H/Ge(100)-(2×1) with H-Ge-Ge-H dimers, etch step (*Ge)2GeF2 + HF(g) + HF(g) → (*Ge)GeF3 + *GeH + HF(g) (HF breaking the Ge-Ge back bond, with a second HF as the proton's relay; once the site has reacted with 1 HF), cell area 1.28 nm²
functional: transition-state theory on HSE06-D3(BJ)//r2SCAN+rVV10
remark: r2SCAN+rVV10 missed its lab check on barriers; a lower path may exist
log10 of the rate constant in s⁻¹ for passage from the adsorbed state through the TS at 25 °C: -24.7
log10 of the rate constant in s⁻¹ for passage from the adsorbed state through the TS at 250 °C: -8.6
log10 of the rate constant in s⁻¹ for passage from the adsorbed state through the TS at 600 °C: 0.1

OCH₃-terminated α-cristobalite SiO₂(101) at 4.9 OCH₃ nm⁻², etch step (*O)3Si(OCH3) + HF(g) + H2O(g) → (*O)2SiF(OCH3) + *OH + H2O(g) (HF breaking the Si-O back bond, with H2O as the proton's relay), cell area 1.63 nm²
functional: transition-state theory on r2SCAN+rVV10
remark: this method missed its lab check on barriers; the products lie above the transition state
log10 of the rate constant in s⁻¹ for passage from the adsorbed state through the TS at 25 °C: -9.7
log10 of the rate constant in s⁻¹ for passage from the adsorbed state through the TS at 250 °C: -0.7
log10 of the rate constant in s⁻¹ for passage from the adsorbed state through the TS at 600 °C: 4.0

β-Si₃N₄(0001) surface with 6.0 NH₂/nm² and 6.0 NH/nm², reaction Al-N-H* + BCl3 → Al-N-BCl2* + HCl (next cycle's ligand exchange; following N-H* + AlMe3 → N-AlMe2* + CH4 and then N-AlMe2* + NH3 → N-AlMe(NH2)* + CH4 and then N-AlMe(NH2)* + NH3 → N-Al(NH2)2* + CH4; the grafted Al is bonded to one N and two NH2 of the surface), cell area 1.50 nm²
functional: transition-state theory on r2SCAN+rVV10
remark: this method missed its lab check on barriers; the products lie above the transition state
lg(k/s⁻¹) for passage over the barrier from the adsorbed state at 100 °C: 3.0
lg(k/s⁻¹) for passage over the barrier from the adsorbed state at 200 °C: 5.1
lg(k/s⁻¹) for passage over the barrier from the adsorbed state at 300 °C: 6.5
lg(k/s⁻¹) for passage over the barrier from the adsorbed state at 400 °C: 7.4

Ge(001) 2×1 surface without co-adsorbates, reaction F* + H* → HF(g) (recombinative desorption) at facing atoms of two dimer rows (Ge-F and Sn-H), 2.56 nm² supercell
functional: transition-state theory on HSE06-D3(BJ)//r2SCAN+rVV10
remark: r2SCAN+rVV10 missed its lab check on barriers
common logarithm of the reaction rate constant over the barrier (s⁻¹) at T = 300 °C: 0.3
common logarithm of the reaction rate constant over the barrier (s⁻¹) at T = 400 °C: 2.3
common logarithm of the reaction rate constant over the barrier (s⁻¹) at T = 500 °C: 3.7

otherwise H-covered Si(001)-2×1, reaction PCl3(g) → PCl2* + Cl* (dissociative adsorption) at neighbouring atoms of two dimers in one row (bare Si and bare Si), 2.36 nm² cell
functional: transition-state theory on ωB97M-V//r2SCAN+rVV10
remark: r2SCAN+rVV10 missed its lab check on barriers
common logarithm of the rate constant in s⁻¹ for the adsorbed reactant to cross the barrier at 400 °C: 11.8
common logarithm of the rate constant in s⁻¹ for the adsorbed reactant to cross the barrier at 600 °C: 12.0
common logarithm of the rate constant in s⁻¹ for the adsorbed reactant to cross the barrier at 800 °C: 12.1
common logarithm of the rate constant in s⁻¹ for the adsorbed reactant to cross the barrier at 1000 °C: 12.2

hydroxylated rutile SnO₂(110) with terminal OH at 4.7 nm⁻² and bridging OH at 4.7 nm⁻², reaction O-H* + Sn(OMe)4 → O-Sn(OMe)3* + MeOH (first ligand exchange), 1.29 nm² supercell
functional: transition-state theory on ωB97M-V//r2SCAN+rVV10
remark: r2SCAN+rVV10 missed its lab check on barriers; a barrierless path may exist; a lower path may exist; other bonds change too; sensitive to the slab's thickness; the products lie above the transition state
common logarithm of the rate constant in s⁻¹ for the adsorbed reactant to cross the barrier at 100 °C: 6.3
common logarithm of the rate constant in s⁻¹ for the adsorbed reactant to cross the barrier at 200 °C: 7.7
common logarithm of the rate constant in s⁻¹ for the adsorbed reactant to cross the barrier at 300 °C: 8.6
common logarithm of the rate constant in s⁻¹ for the adsorbed reactant to cross the barrier at 400 °C: 9.2

Si₀.₅Ge₀.₅(001)-(2×1) at the Si in-plane lattice parameter (ε = −2.0%), otherwise clean, reaction SnH2* → SnH* + H* (decomposition of an adsorbed fragment; the group's H moves to a surface Ge atom that is bonded to its site) bridging neighbouring atoms of two dimers in one row (Si and Si), 2.36 nm² supercell
functional: transition-state theory on r2SCAN+rVV10
remark: this method missed its lab check on barriers; a state with two lone dangling bonds may have a lower, spin-polarized form; one random arrangement of the alloy
common logarithm of the reaction rate constant over the barrier (s⁻¹) at T = 400 °C: 8.8
common logarithm of the reaction rate constant over the barrier (s⁻¹) at T = 600 °C: 9.7
common logarithm of the reaction rate constant over the barrier (s⁻¹) at T = 800 °C: 10.3
common logarithm of the reaction rate constant over the barrier (s⁻¹) at T = 1000 °C: 10.7

bare cubic TaN(100), distorted, reaction BH3 → BH2* + H* (dissociative adsorption), 1.54 nm² supercell
functional: transition-state theory on RPBE//r2SCAN+rVV10
remark: r2SCAN+rVV10 missed its lab check on barriers; its electronic state is in doubt; the ideal slab's distortion is peculiar to this cell
common logarithm of the rate constant in s⁻¹ for the adsorbed reactant to cross the barrier at 100 °C: 4.3
common logarithm of the rate constant in s⁻¹ for the adsorbed reactant to cross the barrier at 200 °C: 6.2
common logarithm of the rate constant in s⁻¹ for the adsorbed reactant to cross the barrier at 300 °C: 7.6
common logarithm of the rate constant in s⁻¹ for the adsorbed reactant to cross the barrier at 400 °C: 8.5

otherwise clean GaN(101̄0) surface, reaction In(CH3)2* + H* → InCH3* + CH4(g) (elimination from an adsorbed fragment; the group's CH3 leaves with the other site's H) at two bonded surface atoms (Ga-H and N-In(CH3)2), 1.32 nm² supercell
functional: transition-state theory on HSE06-D3(BJ)//r2SCAN+rVV10
remark: not checked against measurements; the surface rearranged as it relaxed
common logarithm of the reaction rate constant over the barrier (s⁻¹) at T = 700 °C: 0.4
common logarithm of the reaction rate constant over the barrier (s⁻¹) at T = 900 °C: 2.6
common logarithm of the reaction rate constant over the barrier (s⁻¹) at T = 1100 °C: 4.2

H-covered InN(0001), reaction Ga(C2H5)3(g) + H* → Ga(C2H5)2* + C2H6(g) (exchange with a surface group; the molecule's C atom bonds to the surface group's H atom, and the rest of the molecule stays on the surface) at a surface In atom, H on three top atoms in four, 1.30 nm² cell
functional: transition-state theory on HSE06-D3(BJ)//r2SCAN+rVV10
remark: not checked against measurements
common logarithm of the rate constant in s⁻¹ for the adsorbed reactant to cross the barrier at 400 °C: 3.7
common logarithm of the rate constant in s⁻¹ for the adsorbed reactant to cross the barrier at 550 °C: 5.4
common logarithm of the rate constant in s⁻¹ for the adsorbed reactant to cross the barrier at 700 °C: 6.5

clean TiN(100), reaction TiCl3* → TiCl2* + Cl* (further dissociation; following TiCl4 → TiCl3* + Cl*; the grafted Ti is bonded to one N of the surface), 1.16 nm² supercell
functional: transition-state theory on RPBE//r2SCAN+rVV10
remark: not checked against measurements
common logarithm of the reaction rate constant over the barrier (s⁻¹) at T = 100 °C: -2.0
common logarithm of the reaction rate constant over the barrier (s⁻¹) at T = 200 °C: 1.1
common logarithm of the reaction rate constant over the barrier (s⁻¹) at T = 300 °C: 3.2
common logarithm of the reaction rate constant over the barrier (s⁻¹) at T = 400 °C: 4.6

hydroxylated α-Al₂O₃(0001) surface with 15.3 nm⁻² of bridging OH, reaction O-H* + SnCl4 → O-SnCl3* + HCl (first ligand exchange), cell area 1.37 nm²
functional: transition-state theory on r2SCAN+rVV10
remark: this method missed its lab check on barriers; the products lie above the transition state
lg(k/s⁻¹) for passage over the barrier from the adsorbed state at 100 °C: 4.6
lg(k/s⁻¹) for passage over the barrier from the adsorbed state at 200 °C: 6.3
lg(k/s⁻¹) for passage over the barrier from the adsorbed state at 300 °C: 7.4
lg(k/s⁻¹) for passage over the barrier from the adsorbed state at 400 °C: 8.2